Computed values

compound & symmetry & case & functional & remark & result & experiment \\
\hline
InSn3Sb & C2/m & start: HSE06 & G0W0@HSE06 with spin-orbit coupling & - & energy margin of the topological classification (G0W0) 0.65 eV; signed inversion gap at the G0W0 level (negative when bands are inverted) -0.65 eV; lasting inversion energy E_inv at the G_0W_0 level -0.65 eV & - \\
ScTi3Sb4 & P-3m1 & - & r2SCAN+rVV10 & - & atomic volume 22.6 Å^3/atom & - \\
In4As2S3 & P1 & - & r2SCAN+rVV10 & - & formation enthalpy -0.53 eV atom⁻¹ & - \\
SrBiMn2ScO3 & I4mm & - & r²SCAN & - & shear modulus 46 GPa; modulus of elasticity 117 GPa & - \\
MgCo2Be8Si & P-4m2 & double counting: fixed, bands: r2scan, kelvin: 600 & r2SCAN+DMFT at 600 K with a fixed double counting & - & magnetic-ion PDOS normalized to the total DOS at the poorer DMFT gap edge (0 when the gap is absent or determined by a wide band) 0.00 % & - \\
LiNi2Fe3O4(BO3)2 & Pbam & - & r2SCAN+U & - & crystal density 4.61 g/cm3; formation energy with respect to competing phases 57 meV atom⁻¹ & - \\
Mg2MnSnO6 & R3 & - & r2SCAN+U+rVV10 & - & atomic volume 10.4 Å^3/atom & - \\
Sc3V3CH & Cm & - & r²SCAN & - & crystal density 4.12 g/cm3; cohesion energy 4.62 eV atom⁻¹; total density of states (TDOS) at EF 0.263 per eV per atom & - \\
Ni2In2O5 & C2/m & - & r2SCAN+U & - & crystal density 6.78 g/cm3; formation energy with respect to competing phases 97 meV atom⁻¹ & - \\
Na2Ni3Cl8 & R-3m & (10-11) surface plane & r2SCAN+U & - & E_surf 0.28 J/m2 & - \\
FeNi3Sn4 & P-3m1 & - & r²SCAN & - & crystal density 8.36 g/cm3; cohesion energy 4.03 eV atom⁻¹; total density of states (TDOS) at EF 0.479 per eV per atom & - \\
BaAlRhO4 & P21/m & - & r²SCAN & - & crystal density 5.87 g/cm3; formation energy with respect to competing phases 68 meV atom⁻¹; cohesion energy 5.59 eV atom⁻¹ & - \\
Ca3LaNi2Co2N4 & Cmm2 & - & GGA-PBEsol & - & shear modulus 58 GPa; modulus of elasticity 150 GPa & - \\
Ta7B2 & Cmmm & - & r²SCAN & - & atomic volume 15.0 Å^3/atom & - \\
BaTa3Zn5 & P2/c & - & r²SCAN & - & net spin moment 0.00 μB/atom & - \\
IrWO5 & P21 & - & r2SCAN+rVV10 & the magnetic order is undecided & net spin moment 0.06 μB/atom & - \\
FeHfZrS5 & P2/c & - & r2SCAN+rVV10 & - & largest atom-resolved magnetic moment 3.06 μ_B; saturation magnetization 0.00 T; magnitude of the spin polarization at the Fermi level 0.00 %; FM stabilisation energy against the most favourable competing order -172 meV per magnetic atom & - \\
orthorhombic tin tungstate & - & - & HSEsol & - & calculated smallest direct band-gap energy Eg,dir 2.05 eV; calculated band gap with SOC 1.94 eV; crystal density 7.58 g/cm3; formation energy with respect to competing phases 18 meV atom⁻¹ & band gap = 1.7 eV (α (orthorhombic), indirect, approximate); SnWO4 (β, P213): band gap = 2.7 eV (approximate) \\
Ti15Mn8Co8Ga & I4mm & - & r²SCAN & the magnetic order is undecided & net spin moment 0.01 μB/atom & - \\
Ba2Sc2Se5 & P-1 & - & r²SCAN & - & calculated smallest direct band-gap energy Eg,dir 1.91 eV & - \\
SrBiNbO5 & P4/mmm & - & r²SCAN & - & atomic volume 16.1 Å^3/atom & - \\
CaMgNb2O6 & P42/nmc & double counting: following, bands: pbesol, kelvin: 600 & PBEsol+DMFT at 600 K & - & magnetic-ion PDOS normalized to the total DOS at the poorer DMFT gap edge (0 when the gap is absent or determined by a wide band) 0.00 % & - \\
Cr2Te2S & Pbcn & - & r2SCAN+rVV10 & - & K0 79 GPa & - \\
LaRhCuZn & P2/m & - & r2SCAN+rVV10 & - & formation enthalpy -0.40 eV atom⁻¹ & - \\